| Formula | System | Functional | Remark | log10 of net reaction events per site per second at 150 °C, disregarding competing reactions | log10 of net reaction events per site per second at 250 °C, disregarding competing reactions | log10 of net reaction events per site per second at 350 °C, disregarding competing reactions |
|---|---|---|---|---|---|---|
| amorphous HfO2 with 6.7 OH per nm² | reaction [C4H9S]* + LaCp3 → C5H5* + [C4H9S]La(C5H5)2 (LaCp3 = tris(cyclopentadienyl)lanthanum) at a full inhibitor layer of butanethiol (bound by BuSH + OH* → C4H9S* + H2O; 3.3 per nm²), less one molecule per cell,, 1.19 nm² cell, gas at 10 Pa | transition-state theory on optB88-vdW//r²SCAN+rVV10 | not checked against measurements; no saddle was found; one patch of a glass that a learned potential made; the products lie above the transition state; with estimated vibrations | -23.4 | -14.9 | -10.7 |